DFT results

At the DFT-PBEsol level, Ga2InAs2Sb (No. 156) shows an E_form of -0.16 eV atom⁻¹.
According to hybrid DFT (HSE06), CdZn4S2Se3 (R3m) has an E_form of -0.85 eV atom⁻¹.
According to DFT-PBEsol, Zr5SnN8 (No. 216) has an E_form of -1.33 eV atom⁻¹.
According to r2SCAN+rVV10, Mo2NiCuAl4 (No. 38) has an E_form of -0.24 eV atom⁻¹.
At the DFT-PBEsol level, Ir3Co13 (No. 35) shows an E_form of 0.03 eV atom⁻¹.
At the DFT-PBEsol level, Cu2In5GaP4S4 (No. 121) shows an E_form of -0.37 eV atom⁻¹.
According to DFT (LDA), La2ScTe (No. 166) (remark: doubtful: it includes the strain energy of another functional's geometry) has an E_form of -0.45 eV atom⁻¹.
At the r2SCAN-L level, Ta3Nb4Co6 (R-3m) (remark: doubtful: it includes the strain energy of another functional's geometry) shows an E_form of -0.19 eV atom⁻¹.
At the hybrid DFT (HSE06) level, Hf3TiCu2 (No. 38) (remark: doubtful: it includes the strain energy of another functional's geometry) shows an E_form of -0.11 eV atom⁻¹.
At the RPA@r2SCAN level, TaRhAuZn (No. 119) (remark: doubtful: it includes the strain energy of another functional's geometry) shows an E_form of -0.22 eV atom⁻¹.
According to MS2, Cr2Rh2CoNi (No. 6) (remark: doubtful: it includes the strain energy of another functional's geometry) has an E_form of 0.07 eV atom⁻¹.
According to hybrid DFT (HSE06), ZrW4Se10 (No. 164) (remark: doubtful: it includes the strain energy of another functional's geometry) has an E_form of -0.47 eV atom⁻¹.
At the SCAN level, TaRh (R-3m) (remark: doubtful: it includes the strain energy of another functional's geometry) shows an E_form of -0.22 eV atom⁻¹.
As measured, AlPO4 (phase not stated) has a formation enthalpy of -1733.8 kJ/mol (single crystal, 298 K). At the DFT (r2SCAN) level, AlPO4 (No. 181) shows an E_form of -2.92 eV atom⁻¹.
At the r2SCAN+rVV10 level, HfTaNbWSi2 (No. 38) (remark: doubtful: it includes the strain energy of another functional's geometry) shows an E_form of -0.54 eV atom⁻¹.
At the DFT (r2SCAN) level, CdCr2Te4 (No. 227) (remark: doubtful: it includes the strain energy of another functional's geometry) shows an E_form of -0.48 eV atom⁻¹.
At the RPA@r2SCAN level, AuAlSnSe4 (No. 82) shows an E_form of -0.52 eV atom⁻¹.
According to BEEF-vdW, FeCo2Ir2ZnGa2 (No. 99) has an E_form of -0.25 eV atom⁻¹.
According to SevenNet-l3i5 (machine-learned potential), Ru2NiPtSi2 (P4/mmm) has an E_form of -0.40 eV atom⁻¹.
At the DFT (r2SCAN) level, Mg2ScTiIr2Zn2 (P-4m2) shows an E_form of -0.54 eV atom⁻¹.
According to HSE06+D3(BJ), Zr3S3Se2Te (No. 156) (remark: doubtful: it includes the strain energy of another functional's geometry) has an E_form of -1.59 eV atom⁻¹.
In the lab, CaWO4 (I41/a) shows a formation enthalpy of -387 kcal/mol (298 K). At the DFT-PBEsol level, CaWO4 (I41/a) shows an E_form of -2.70 eV atom⁻¹.
According to DFT (r2SCAN), HMnOI (No. 36) has an E_form of -1.17 eV atom⁻¹.
At the DFT (r2SCAN) level, Sb4Ta2O11 (No. 2) shows an E_form of -2.13 eV atom⁻¹.